DFT results

HSE06 run on alpha-aluminium oxide (R3̄c), Cl–Si defect pair (Cl_O–Si_Al), charge -1, spin 1/2, about C1 symmetry, nucleus: O with 3 Al at 1.83 to 1.94 Å and 1 Si at 1.84 Å, 1.84 Å from the atom with the most spin finished: site-projected net spin of p character (PAW sphere) = 0.039 electrons
rev-vdW-DF2 run on Q³ α-cristobalite SiO₂(101) surface (4.9 SiOH nm⁻²), band of the Si-O stretch of O bonded to Hf and Si (mixed with the Hf-O stretch of O bonded to Hf and Si; one mode per cell) at the reacting site after the step O-HfCl3* + O → O-HfOCl2* + Cl (earlier: HfCl4 binds at O-H and loses Cl as HCl), 1.6 nm² cell (remark: not checked against measurements; the product may have lower forms) finished: IR intensity per cell with the field normal to the surface = 170 km/mol
r2SCAN+rVV10 on rev-vdW-DF2 geometries run on adsorbate-free θ-phase TaN(0001) with Ta as the top layer, ordered monolayer of the amine C6H7N (R-NH2 → RNH2*, R = phenyl), 3.36 molecules per nm², 1 per cell (remark: not checked against measurements; the uncoated surface has a lower, rebuilt form; a ring has leant over, and binds through its carbons) finished: reaction energy per molecule relative to the uncoated surface and gas-phase molecules (negative = favorable) = -3.33 eV
PBEsol on HSE06 geometries run on sinoite (disilicon dinitride oxide), B–P defect pair (B_Si–P_Si), charge +1, spin 1/2, about C1 symmetry, nucleus: O with 2 Si at 1.61 to 1.65 Å, 2.69 Å from the atom with the most spin (remark: not fully relaxed) finished: isotropic ¹⁷O HFCC = -8.02 MHz, anisotropic ¹⁷O hyperfine coupling constant b (A∥ = a + 2b) = -4.62 MHz, e²qQ/h for ¹⁷O = -4.83 MHz, spin density integrated over the atom's Voronoi cell = 0.027 electrons
ωB97X-D3(BJ) run on first-order saddle point along the gas-phase abstraction path from B(CH₃)₃ + CH₃ to B(CH₂)(CH₃)₂ + CH₄, doublet path finished: length of the breaking C–H bond = 1.28 Å, Mayer bond order (MBO) of the C–H bond being broken = 0.56, r_C–H (forming bond) = 1.44 Å, forming-bond C-H Mayer BO = 0.44
LDA on r2SCAN+rVV10 geometries run on a shorted capacitor of polar (Pca21) Hf0.5Zr0.5O2 (001) between W(110) electrodes, 8 cation planes thick, ordered alloy, bcc W strained to fit the film, abrupt single-domain model, polarization counted from cubic fluorite, with Ta in place of the metal of the electrode's first plane at its top interface, polarized toward the top interface (remark: the same calculation in HSE06 missed its lab check) finished: electron SBH at the interface on the tail side of the polarization vector = 1.21 eV, n-type SBH (polarization into the interface) = 1.14 eV, EF − EV at the interface that the polarisation points away from = 2.78 eV, p-type SBH (polarization into the interface) = 2.85 eV
rev-vdW-DF2 run on CH3CHI adsorbed on Ir(111) precovered with 1.9 (MeCp) per nm², 1.61 nm² cell finished: net Bader charge of the adsorbate = -0.10 e, work function change upon adsorption, ΔΦ = -0.14 eV, highest-frequency harmonic mode of the adsorbate = 2983 cm^-1
PBEsol on r2SCAN geometries run on Mo₃Si (trimolybdenum silicide) (Pm3̄n), vacancy-mediated migration of Sn, on Mo's site, paired with a vacancy of Mo (remark: the same calculation in r2SCAN missed its lab check; an upper bound) finished: extrinsic diffusion activation energy (fixed vacancy concentration) = 1.88 eV
detailed balance with unit sticking on rev-vdW-DF2 run on AlH3(N(CH3)3) adsorbed on Al/Cu-terminated η2-CuAl(001) (axes b < c < a) (remark: this method missed its lab check on binding energies) finished: log10(k_des/s⁻¹) at 200 °C = -4.2, log10(k_des/s⁻¹) at 300 °C = -0.3, log10(k_des/s⁻¹) at 400 °C = 2.4
rev-vdW-DF2 run on 5-atom silver cluster supported on β-Si₃N₄(101̄0) bearing 4.5 NH₂ and 4.5 NH per square nanometre, unreacted with the surface (remark: the same calculation in r2SCAN+rVV10 missed its lab check) finished: energy of the heaped or upright form relative to the flat-lying form = 0.09 eV
r2SCAN on HSE06 geometries run on ordered Hf₀.₅Zr₀.₅O₂ (Pc), Sc–Ta defect pair (Sc_Hf–Ta_Hf), polar orthorhombic phase, Hf and Zr in alternate (001) planes, charge +1, spin 1/2, about C1 symmetry, nucleus: Zr with 7 O at 2.02 to 2.27 Å, 2.27 Å from the atom with the most spin finished: CQ(⁹¹Zr) = -32.5 MHz, spin density integrated over the atom's Voronoi cell = -0.009 electrons
r2SCAN run on Ga-Zn-O in the amorphous phase (Ga:Zn at. ratio 1:2), 13 O atoms (those within 4 Å of the defect) at an O vacancy (charge 0; the missing O was bonded to 2 Ga and 1 Zn; nearest metals Zn at 1.5 Å, Ga at 1.9 Å, Ga at 2.4 Å, Zn at 3.2 Å and Zn at 3.4 Å) (remark: not checked against measurements; a learned potential made the glass) finished: average initial-state O 1s core-level binding energy shift relative to the same atoms in the defect-free structure = 0.00 eV
r2SCAN run on In-Ga-O in the amorphous phase (In:Ga at. ratio 2:1), 11 O atoms (those within 4 Å of the defect) at an O vacancy holding one H (charge -1; as H on metal; the missing O was bonded to 2 In and 1 Ga; nearest metals Ga at 1.9 Å, In at 2.2 Å, In at 2.3 Å, In at 3.0 Å and In at 3.6 Å) (remark: not checked against measurements; a learned potential made the glass; it may ionize in a larger cell; metals trap two of the electrons, and in HSE06 such forms are almost never as stable as charge +1; includes a lasting rearrangement of the glass; without the cell's charged background, about 0.2 eV higher per unit of positive charge) finished: average initial-state O 1s core-level binding energy shift relative to the same atoms in the defect-free structure = 0.06 eV
PBE0-D3(BJ)/SMD//B3LYP-D4 run on the aqueous cleavage of the Si-N bond of Si(SiH3)3-NHSiH3 (a cluster model of silicon-rich nitride) by acid hydrolysis with H3O⁺, 3 further explicit waters, etchant at 1 mol/L, associative path (remark: this method missed its lab check; rough, as its top isn't a saddle; ωB97M-V's Si-N barriers are far below those from measured etch rates) finished: Δ‡G at 25 °C (greatest increase from the reactants or any preceding local minimum) = 46.1 kJ mol⁻¹, base-10 logarithm of the per-bond Eyring rate in s⁻¹ at 25 °C and an etchant concentration of 1 mol L⁻¹ = 4.7
DD-PBE0 on HSE06 geometries run on zircon (ZrSiO₄), Al–H defect pair (Al_Si–Hᵢ), charge -1, spin 1/2, about C1 symmetry (remark: this charge is never the stable one) finished: total aluminum spin population = 0.00 electrons, total hydrogen spin population = 0.02 electrons, total oxygen spin population = 0.21 electrons, total silicon spin population = 0.02 electrons, total zirconium spin population = 0.75 electrons
rev-vdW-DF2 run on subsurface hydrogen occupying an interstitial position in Ru(101̄1), the most weakly bound atom of an adsorbed layer of 10.6 H atoms/nm² (7 per cell), with the others left on the surface, most stable site up to 2.15 Å deep finished: height of the hydrogen atom over the uppermost atoms of the pristine surface = -0.95 Å, distance between H and the closest Ru atom = 1.83 Å, distance between H and its nearest H neighbour in the adsorbed layer = 2.42 Å, q_Bader(H) = -0.16 e